Computed values

| Formula | Space group | Theory | Result |
|---|---|---|---|
| C16H28CuN2O2 | C2/c | CAM-B3LYP | net magnetic moment μ 0.02 μB/atom |
| ordered Sn0.75Si0.25O2 | I-42m | MACE-MPA-0 (machine-learned potential) | E_f -1.92 eV/atom |